Computed values

Q: What does optB88-vdW//rev-vdW-DF2 give for adsorbed Si2Cl6 on Si/Ti-terminated Ti5Si3(0001) (remark: the same calculation in rev-vdW-DF2 missed its lab check on binding energies; the program warned about an electronic state; some starts fell apart, so it may be short-lived)?
A: The ΔG of adsorption at 200 °C and a pressure of 10 Pa, harmonic adsorbate model is 0.12 eV, the ΔG of adsorption at 300 °C and a pressure of 10 Pa, harmonic adsorbate model is 0.38 eV and the ΔG of adsorption at 400 °C and a pressure of 10 Pa, harmonic adsorbate model is 0.64 eV.

Task: estimate the LAK on r2SCAN geometries result for a Zn atom (bonded to 4 O; to 5 O without the defect; 3.41 Å from the defect) at interstitial H (charge -1; as a hydroxyl; nearest metals Ga at 2.4 Å, Ga at 2.4 Å, Zn at 2.5 Å, In at 3.1 Å and In at 3.2 Å) in a-InGaZnO4 (cooling rate 3 K/ps) (remark: such values missed their lab check; a learned potential made the glass; metals trap two of the electrons, and in HSE06 such forms are almost never as stable as charge +1; includes a lasting rearrangement of the glass).
Answer: ⁶⁷Zn quadrupole coupling constant (C_Q) 23.8 MHz

Task: estimate the r2SCAN+rVV10 result for the reaction BH2* → BH* + H* (decomposition of an adsorbed fragment; the group's H moves to a surface Si atom that is three or more bonds from its site, and its B atom bonds to a surface Si atom that is two bonds from its site) at the two atoms of one dimer (Si-BH2 and Si-H) on otherwise uncovered Si(001)-2×1 surface, one Ge atom buried just below the reacting site (2.36 nm² cell) (remark: not checked against measurements; the path was followed in a higher electronic state; the surface rearranged as it relaxed).
Answer: E_rxn -0.62 eV

Q: What does harmonic transition-state theory on rev-vdW-DF2 give for the reaction AlH(CH3)2* + TiI4* → AlH(CH3)2I* + TiI3* on the Al-terminated Al3Ti(110) surface (remark: this method missed its lab check on barriers; a bond is so stretched that an adsorbate may be little more than its pieces)?
A: The log10 k_b (s⁻¹ per site, unit coverages) at 300 °C is 9.9.

Q: What does DFT-HSE06 give for a Mg vacancy in rock-salt MgO (charge +1, spin 3/2, about C2v symmetry, nucleus: Mg with 6 O at 2.01 to 2.23 Å, 2.23 Å from the atom with the most spin, mean of 3 alike) (remark: HSE06, which gave the structure, may spread the hole too far; the isotropic part lacks core polarization)?
A: The ²⁵Mg principal hyperfine coupling constant of smallest magnitude is 1.35 MHz, the ²⁵Mg principal hyperfine coupling constant of intermediate magnitude is 2.17 MHz and the principal value of A(²⁵Mg) with the greatest magnitude is 2.18 MHz.

Task: estimate the LAK result for hexagonal zirconium copper silicide (Zr3Cu4Si2) (space group No. 189) (r2SCAN structure).
Answer: Fermi velocity averaged over the Fermi surface 2.91 ×10⁵ m/s

Task: estimate the PBEsol on HSE06 geometries result for the model's only N atom bonded to four Si in the amorphous Si3N4 in a stack of Si(001)–Si3N4 interface (remark: atoms' shifts narrowly missed their lab check; one small model of the interface).
Answer: initial-state N 1s binding energy minus the mean value inside amorphous Si3N4 1.75 eV

Q: What does LAK on r2SCAN geometries give for a Zn atom (bonded to 4 O; 2.54 Å from the defect) at interstitial H (charge -1; as a hydroxyl; nearest metals Zn at 2.3 Å, Zn at 2.4 Å, Zn at 2.4 Å, Zn at 2.5 Å and In at 2.8 Å) in amorphous In-Zn oxide (In:Zn = 1:5) (remark: such values missed their lab check; a learned potential made the glass; it may ionize in a larger cell; metals trap two of the electrons, and in HSE06 such forms are almost never as stable as charge +1; the sign means little, as η is near 1)?
A: The ⁶⁷Zn quadrupole coupling constant (C_Q) is -18.0 MHz.

Q: What does r2SCAN+rVV10 give for the reaction SiCl4(g) + H* → SiCl3* + HCl(g) (exchange with a surface group; the two bonds swap partners) at a surface Si atom that is rebonded to a step on Si(001)-(2×1)-H surface with SB steps (rebonded) (4.73 nm² cell) (remark: not checked against measurements)?
A: The E_ads before reaction (negative = bound) is -0.37 eV, the energy of the separated products relative to the separated reactants is 0.40 eV, the reaction energy excluding product desorption (separated reactants to adsorbed products) is 0.14 eV and the energy required to desorb the gaseous product is 0.25 eV.

Task: estimate the DFT-PBEsol result for substitutional Cu on Mo sites at the (112)[1-10] symmetric tilt grain boundary of C11b-MoSi2 (one solute atom per 0.82 nm²) (remark: not checked against measurements).
Answer: Rice-Wang strengthening energy per solute atom (positive = strengthening, negative = embrittling), solute in its most stable site on either fracture surface -2.12 eV

Task: estimate the dielectric-dependent range-separated hybrid r2SCAN result for an adatom of S on free-standing monolayer 2H-WSe2 (remark: a charge is only barely stable).
Answer: favored charge state with the Fermi energy at the gap centre 0.00 e, highest accessible stable charge state q 0.00 e and lowest stable charge state -1 e

Q: What does HSE06-D3(BJ)//r2SCAN+rVV10 give for the reaction [C5H9N2]* + RuO4 → [C5H9N2]O2RuO2* at a full inhibitor layer of 1,3-dimethylimidazol-2-ylidene (bound by IMe + H* → C5H9N2*; 0.7 per nm²) on methyl-terminated amorphous SiO2 with residual OH (2.8 Si-CH3 and 1.4 OH per nm²), a model of SiOCH (1.45 nm² cell) (remark: not checked against measurements; an unconfirmed saddle; one patch of a glass that a learned potential made; the slab may have a lower form)?
A: The ΔE_TS (vs. separated reactants) is 0.16 eV and the energy barrier with respect to the adsorbed state is 0.64 eV.

Task: estimate the DFT-PBEsol result for polar orthorhombic (Pca21) ZrO2 with Sr on 3.12% of the cation sites and W on 3.12% of the cation sites (stress-free, one quasi-random Zr30SrWO64 cell) (remark: not checked against measurements).
Answer: a-axis lattice constant 5.269 Å, lattice constant b 5.064 Å and lattice parameter c 5.087 Å

Task: estimate the RPBE on r2SCAN+rVV10 geometries result for the Ag(001)/P4mm-KNbO3(001)/Ag(001) junction in short circuit (17 cation planes thick, ending in NbO2, fcc Ag strained to fit the film, abrupt single-domain model, polarity named as it started) (remark: not checked against measurements; the film lost most of its polarization as it relaxed; sensitive to the k-mesh; carriers spilled into the film in r2SCAN+rVV10, so barriers and fields reflect a pinned band edge, not the interface; rough, as the potential in the film isn't linear).
Answer: out-of-plane electric field E_z inside the film (negative if antiparallel to P) 0.1 MV/cm

Q: What does r2SCAN+rVV10 give for polar orthorhombic (Pca21) ZrO2 with Sc on 12.5% of the cation sites and compensating vacancies on 3.12% of the O sites (stress-free, one quasi-random Zr28Sc4O62 cell) (remark: the polar phase is strongly distorted)?
A: The density (ρ) is 5.722 g/cm3 and the effective polar-mode frequency is 256 cm^-1.

Task: estimate the optB88-vdW//rev-vdW-DF2 result for the reaction Ru(CH3C(CH2)CC(CH2)CH3)(EtCp)* → Ru(EtCp)* + CH3C(CH2)CC(CH2)CH3* on Ru(10-11) (remark: the same calculation in rev-vdW-DF2 missed its lab check).
Answer: activation barrier relative to the adsorbed reactant 0.21 eV

Task: estimate the CCSD(T)//ωB97X-D3(BJ) result for the unimolecular gas-phase decomposition of LaCl3(NH3) to LaCl3 + NH3 (remark: not checked against measurements).
Answer: energy required to break the bond at T = 0 K 1.23 eV

Q: What does optB88-vdW//rev-vdW-DF2 give for the decomposition of adsorbed SiClN(C(CH3)(NCH3))(CH3) to adsorbed SiN(C(CH3)(NCH3))(CH3) and an adsorbed chlorine atom on the silicon-terminated (111) surface of NiSi2 (remark: not checked against measurements)?
A: The ΔE_r (each adsorbed species calculated separately) is -0.06 eV.

Q: What does CCSD(T)//ωB97X-D3(BJ) give for the gas-phase dissociative electron attachment e⁻ + SiH(vinyl) → Si(vinyl)⁻ + H (remark: not checked against measurements)?
A: The reaction threshold energy from thermochemistry at 0 K is 2.13 eV.

Task: estimate the r2SCAN+rVV10//rev-vdW-DF2 result for the reaction Ni(iPr-amd)2* → Ni(CH3CH(CH3)NC(CH3)NC(CH3)CH3)(iPr-amd)* + H* on Al/Ni-terminated NiAl(110) (iPr-amd: N,N'-diisopropylacetamidinate) (remark: the same calculation in rev-vdW-DF2 missed its lab check).
Answer: activation barrier relative to the adsorbed reactant 1.13 eV and transition-state energy referenced to the vapour-phase reactant -1.10 eV

Q: What does HSE06-D3(BJ)//r2SCAN+rVV10 give for the reaction [C3H6Cl2Si]H* + RuO4 → [C3H6Cl2Si]ORuO2(OH)* at a full inhibitor layer of trichloro(propyl)silane (bound by Si(nPr)Cl3 + H* → SiC3H7Cl2* + HCl; 2.6 per nm²) on NH2/NH-terminated amorphous Si3N4 (4.3 NH2/nm², 4.3 NH/nm²) (1.16 nm² cell) (remark: not checked against measurements; its edge-sharing tetrahedra may be unusually reactive; its electronic state is in doubt; one patch of a glass that a learned potential made; the slab has a lower form)?
A: The ΔE_TS (vs. separated reactants) is 0.65 eV and the energy barrier with respect to the adsorbed state is 1.05 eV.

Task: estimate the transition-state theory on ωB97M-V//PBE0-D3(BJ) result for the gas-phase reaction AsH2(SMe) → AsH + MeSH (remark: not checked against measurements; the products need a change of spin).
Answer: log10(k∞/s⁻¹) at 200 °C -6.4, log10(k∞/s⁻¹) at 300 °C -2.9 and log10(k∞/s⁻¹) at 400 °C -0.4

Q: What does PBE0-D3(BJ)//ωB97X-D3(BJ) give for the gas-phase silylation TaCl5 + SiHCl3 → Ta(SiCl3)Cl4 + HCl (remark: not checked against measurements)?
A: The enthalpy change of the reaction at 298 K is 112.3 kJ/mol.

Q: What does transition-state theory on r2SCAN+rVV10 give for TiCl4 adsorbed on amorphous HfO2 with 6.7 OH per nm² (1.19 nm² cell) (remark: not checked against measurements; includes a surface proton's move; one patch of a glass that a learned potential made; the adsorbed molecule has a nearly broken bond)?
A: The Arrhenius activation energy of molecular desorption at 250 °C is 2.12 eV, the lg(A/s⁻¹) for desorption of the undissociated molecule, T = 250 °C is 18.3, the log10[k_des,mol (s⁻¹)] at 150 °C is -6.9, the log10[k_des,mol (s⁻¹)] at 250 °C is -2.1, the log10[k_des,mol (s⁻¹)] at 350 °C is 1.2 and the log10[k_des,mol (s⁻¹)] at 450 °C is 3.5.